Simulation summary

formula, system, functional, remark, result
Cl in an interstitial site at the interface between TiN(001) and the Si(001) substrate, 1.35·10¹⁴ at./cm², HSE06 hybrid DFT, the contact is strongly strained; a lone dopant may differ; an idealized interface; the same calculation in r2SCAN failed its lab check, segregation energy (from the interior of Si) -3.42 eV; segregation energy (from the interior of TiN) -10.29 eV; partition energy (inside TiN less inside Si) 6.87 eV
In_Ge at the GaAs/Ge(110) heterointerface, 1.46·10¹⁴ at./cm², r2SCAN meta-GGA, -, segregation energy (from the interior of Ge) -0.18 eV
Se_As at the AlAs/GaAs(001) interface, 1.56·10¹⁴ at./cm², HSE06 hybrid DFT, -, segregation energy (from the interior of GaAs) -0.10 eV; segregation energy (from the interior of AlAs) 0.05 eV; partition energy (inside AlAs less inside GaAs) -0.15 eV
tellurium substitution for nitrogen at the ZrB₂(0001)/GaN(0001) interface, 2.85·10¹⁴ at./cm², r2SCAN meta-GGA, the reference site may not be converged; a lone dopant may differ; an idealized interface; this method failed its lab check on Si and Ge, segregation energy (from the interior of GaN) -2.38 eV
"Ni as an interstitial at the interface of SiO2 on Si(110), abrupt model", 0.8×10¹⁴ per cm², r2SCAN meta-GGA, an idealized interface; this method failed its lab check, segregation energy (from the interior of Si) -0.11 eV; potential step from the dopant (rise of SiO2's bands against Si's) -0.02 eV
"C in place of Si at the interface of CoSi2(001) on Si(001), sevenfold", 1.69×10¹⁴ per cm², r2SCAN meta-GGA, another sort of site lies lower; the contact is strongly strained; an idealized interface; this method failed its lab check, segregation energy (from the interior of Si) 0.05 eV; segregation energy (from the interior of CoSi2) -2.21 eV; partition energy (inside CoSi2 less inside Si) 2.26 eV
C54-TiSi₂(111)/Si(001) interface with interstitial F, 1.12·10¹⁴ at./cm², r2SCAN meta-GGA, another sort of site lies lower; an idealized interface; this method failed its lab check, segregation energy (from the interior of Si) -1.99 eV; segregation energy (from the interior of C54-TiSi2) -3.25 eV; partition energy (inside C54-TiSi2 less inside Si) 1.25 eV; shift of the electron barrier (doped less clean) 0.03 eV
C54-TiSi₂(111)/Si(001) interface with interstitial Cu, 1.12·10¹⁴ at./cm², HSE06 hybrid DFT, another sort of site lies lower; an idealized interface; the same calculation in r2SCAN failed its lab check, segregation energy (from the interior of Si) -1.67 eV; segregation energy (from the interior of C54-TiSi2) -1.96 eV; partition energy (inside C54-TiSi2 less inside Si) 0.29 eV; shift of the electron barrier (doped less clean) 0.09 eV